Simulation summary

When PtAg3 in Pm-3m (+2% biaxial strain in the (111) plane, other dimensions held) is calculated with DFT-PBEsol, the density of states N(E) averaged over approximately EF ± 0.2 eV is 0.328 states/eV per atom, the Fermi velocity averaged over the Fermi surface is 8.566 10⁵ m/s, the E_strained − E_unstrained is 12.65 meV atom⁻¹ and the mean in-plane stress σ∥ (positive = tensile) is 6.023 GPa.

We ran DFT-PBEsol on Zr₅Co in P4/mmm (+4.5% shear deformation between [100] and [001]) and found that its density of states N(E) averaged over approximately EF ± 0.2 eV is 1.086 states/eV per atom, its E_strained − E_unstrained is 6.023 meV atom⁻¹ and its tangential stress is 2.157 GPa.

When ZrNi4Au in F-43m is calculated with r2SCAN-L, the density of states N(E) averaged over approximately EF ± 0.2 eV is 0.639 states/eV per atom.

We ran vdW-DF-cx on Cu₈Ag in I4/mmm and found that its density of states N(E) averaged over approximately EF ± 0.2 eV is 0.293 states/eV per atom.

When Ge₃S₄Se₂ in P3m1 is calculated with DFT (LDA), the density of states N(E) averaged over approximately EF ± 0.2 eV is 0.159 states/eV per atom.

We ran DFT-HSE06 on Ta₃W₅ in Im3̄m and found that its density of states N(E) averaged over approximately EF ± 0.2 eV is 0.500 states/eV per atom.

When Pd₂Cu₂InSn in I4mm is calculated with vdW-DF3-opt2, the density of states N(E) averaged over approximately EF ± 0.2 eV is 0.405 states/eV per atom.

We ran vdW-DF-cx on InBPSb in Pmm2 and found that its density of states N(E) averaged over approximately EF ± 0.2 eV is 0.221 states/eV per atom.

We ran DFT-r2SCAN on Hf3ZrCN3 in Immm and found that its density of states N(E) averaged over approximately EF ± 0.2 eV is 0.248 states/eV per atom.

We ran rSCAN on Ta₂Al₃ in P4/m and found that its density of states N(E) averaged over approximately EF ± 0.2 eV is 0.409 states/eV per atom.

When Ge₉C in R3m (+1.6% strain applied along the [0001] axis) is calculated with GFN1-xTB (tight binding), the density of states N(E) averaged over approximately EF ± 0.2 eV is 0.120 states/eV per atom, the E_strained − E_unstrained is 1.933 meV atom⁻¹ and the uniaxial stress (tension positive) is 1.811 GPa.

We ran DFT-HSE06 on RbZnBi in P6̄m2 and found that its density of states N(E) averaged over approximately EF ± 0.2 eV is 0.044 states/eV per atom.

When Ga2AlAsSb2 in I-4m2 is calculated with DFT-HSE06, the density of states N(E) averaged over approximately EF ± 0.2 eV is 0.338 states/eV per atom.

When Ni2In in Fd-3m is calculated with HISS, the density of states N(E) averaged over approximately EF ± 0.2 eV is 0.611 states/eV per atom.

When MgSc₂Pd₃ in P4/mmm (at 5 gigapascals) is calculated with MS-PBEl (remark: doubtful), the density of states N(E) averaged over approximately EF ± 0.2 eV is 0.456 states/eV per atom.

When Cr2In in I4/mmm is calculated with DFT-HSE06, the density of states N(E) averaged over approximately EF ± 0.2 eV is 0.461 states/eV per atom, the Fermi velocity averaged over the Fermi surface is 5.294 10⁵ m/s, the Voigt–Reuss–Hill shear modulus is 111.9 GPa, the polycrystalline Young's modulus (Hill) is 277.6 GPa, the elastic constant C11 is 349.7 GPa and the elastic constant C12 is 100.8 GPa.

When FeTaF6 in Fm-3m (+2% uniaxial strain along [001]) is calculated with TM, the density of states N(E) averaged over approximately EF ± 0.2 eV is 0.582 states/eV per atom, the spin polarisation in the vicinity of the Fermi level is -100 % and the largest atomic spin magnetic moment is 3.436 Bohr magnetons.

When ZrC in P6/mmm is calculated with DFT-PBEsol, the density of states N(E) averaged over approximately EF ± 0.2 eV is 0.472 states/eV per atom, the ħω_p (directional average) is 4.736 eV, the basal-plane Drude plasma energy ħω_p is 4.930 eV, the c-axis Drude plasma frequency is 4.322 eV, the bulk resistivity × MFP, directional mean is 12.18 10⁻¹⁶ Ω m² and the bulk resistivity × MFP, basal plane is 11.55 10⁻¹⁶ Ω m².

We ran DFT (LDA) on Cu3Al in P63/mmc and found that its density of states N(E) averaged over approximately EF ± 0.2 eV is 0.306 states/eV per atom and its E − E(Fm3̄m) is -23.81 meV atom⁻¹.

When Pd3Rh in Pm-3m (on the lattice of Pd3Ag) is calculated with DFT-PBEsol, the density of states N(E) averaged over approximately EF ± 0.2 eV is 1.976 states/eV per atom, the ħω_p (directional average) is 7.118 eV and the bulk resistivity × MFP, directional mean is 4.305 10⁻¹⁶ Ω m².

We ran WC on LaTiGaGe₂ in I4̄m2 (remark: doubtful: the average over energy may be far from the value at the Fermi level itself, and can even change the other way) and found that its density of states N(E) averaged over approximately EF ± 0.2 eV is 0.753 states/eV per atom.

We ran MS-B86bl on LaYPt₂ in Amm2 (+1.6% biaxial strain parallel to (001), zero out-of-plane strain) and found that its density of states N(E) averaged over approximately EF ± 0.2 eV is 0.669 states/eV per atom, its Fermi velocity averaged over the Fermi surface is 4.674 10⁵ m/s, its E_strained − E_unstrained is 7.109 meV atom⁻¹ and its mean in-plane stress σ∥ (positive = tensile) is 2.989 GPa.

We ran DFT-r2SCAN on TiAl3-type VPt₃ (+0.75% strain applied along the [110] axis) and found that its density of states N(E) averaged over approximately EF ± 0.2 eV is 0.766 states/eV per atom, its Fermi velocity averaged over the Fermi surface is 3.934 10⁵ m/s, its spin polarisation in the vicinity of the Fermi level is 43.92 %, its largest atomic spin magnetic moment is 1.346 Bohr magnetons, its E_strained − E_unstrained is 0.947 meV atom⁻¹ and its uniaxial stress (tension positive) is 2.613 GPa. When unstrained VPt3 (phase not stated) is measured, the ordered moment is 1 μB (for V, 1.7 K, atomically ordered).

When Pd₂In₃ in P3̄m1 is calculated with TM, the density of states N(E) averaged over approximately EF ± 0.2 eV is 0.294 states/eV per atom.